Simulation summary

τ-boride Ni21Ta2B6, N interstitial defect
functional: r2SCAN meta-GGA
binding energy (BE) of one additional N atom: -1.28 eV
effective volume of one added nitrogen atom: 8.8 Å^3
M_tot(host cell + one N atom) − M_tot(host cell): 0.00 μB

trigonal GaZrSc2 (space group No. 164), N interstitial defect
functional: r2SCAN meta-GGA
binding energy (BE) of one additional N atom: 3.95 eV
effective volume of one added nitrogen atom: 5.6 Å^3
M_tot(host cell + one N atom) − M_tot(host cell): -0.04 μB

orthorhombic AlScY (space group No. 62), N interstitial defect
functional: r2SCAN meta-GGA
binding energy (BE) of one additional N atom: 3.77 eV
effective volume of one added nitrogen atom: -1.3 Å^3
M_tot(host cell + one N atom) − M_tot(host cell): 0.00 μB

orthorhombic Sn4Ga5Ti15 (space group No. 63), N interstitial defect
functional: r2SCAN meta-GGA
binding energy (BE) of one additional N atom: 4.05 eV
effective volume of one added nitrogen atom: -2.1 Å^3
M_tot(host cell + one N atom) − M_tot(host cell): 0.39 μB

tetragonal Hf5Si4 (space group No. 92), N interstitial defect
functional: r2SCAN meta-GGA
binding energy (BE) of one additional N atom: 1.33 eV
effective volume of one added nitrogen atom: 5.6 Å^3
M_tot(host cell + one N atom) − M_tot(host cell): 0.00 μB

Er4Mg3Si2 (space group Cmmm), interstitial N
functional: r2SCAN meta-GGA
remark: 4f moments left out
binding energy (BE) of one additional N atom: 3.14 eV
effective volume of one added nitrogen atom: -1.1 Å^3
M_tot(host cell + one N atom) − M_tot(host cell): 0.00 μB

L12 Al3Sc (space group No. 221), N interstitial defect
functional: r2SCAN meta-GGA
binding energy (BE) of one additional N atom: 0.59 eV
effective volume of one added nitrogen atom: 5.4 Å^3
M_tot(host cell + one N atom) − M_tot(host cell): 0.00 μB